First-principles data

With hybrid DFT (HSE06), we obtain for monoclinic Ge5Te6 in C2/m a computed electronic band gap of 0.00 eV. With DFT (r2SCAN), we obtain for orthorhombic Li6CdTl5 in Immm a Cd 4d PDOS per atom integrated over occupied states of 10, a barycentre of the filled part of the Cd 4d band referenced to the Fermi energy of -9.16 eV, a Tl 6s PDOS per atom integrated over occupied states of 1.5, a barycentre of the filled part of the Tl 6s band referenced to the Fermi energy of -6.48 eV, a Tl 6p PDOS per atom integrated over occupied states of 2.4 and a barycentre of the filled part of the Tl 6p band referenced to the Fermi energy of -2.17 eV. Calculations on triclinic C16H12F3NO2 in P-1 with r2SCAN+rVV10 yield a density of states effective mass for electrons of 9.9 mₑ, an effective density of states for electrons at room temperature of 7.8e+20 cm⁻³, an E_CB2 − E_CB1 of 0.03 eV, an effective mass of holes of 7.1 mₑ, an effective hole mass for density of states calculations of 7.2 mₑ and a 300 K effective density of valence-band states NV of 4.9e+20 cm⁻³. With DFT (r2SCAN), we obtain for Sc2RuAu in Fm-3m a Sc 3d projected DOS at the Fermi level (states/eV per Sc atom) of 0.45, a Ru 4d projected DOS at the Fermi level (states/eV per Ru atom) of 0.46 and an Au 5d projected DOS at the Fermi level (states/eV per Au atom) of 0.14. With r2SCAN+rVV10, we obtain for C8H8HgN4S2 in Fdd2 a ratio of bulk to shear moduli (K/G) of 3.01, a longitudinal elastic wave velocity (vl) of 2.96 km s⁻¹, a transverse wave speed cT of 1.42 km s⁻¹, an average sound velocity of 1.60 km s⁻¹, a ΘD of 208 K and a minimum lattice thermal conductivity of 0.62 W/mK. With DFT (r2SCAN), we obtain for La2Ir7Al12 in P-6 an average La Bader charge of 1.55 e, an average Ir Bader charge of -3.70 e and an average Al Bader charge of 1.90 e. Calculations on monoclinic Ag2Cr2VS6 in C2/m with DFT (r2SCAN) yield a chromium site moment of 2.65 μ_B and a vanadium site moment of 1.24 μ_B. Calculations on cubic Ti3Ta3N in Fd-3m with DFT (r2SCAN) yield a Ti 3d projected DOS at the Fermi level (states/eV per Ti atom) of 0.99, a Ta 5d projected DOS at the Fermi level (states/eV per Ta atom) of 0.91 and a N 2p projected DOS at the Fermi level (states/eV per N atom) of 0.12.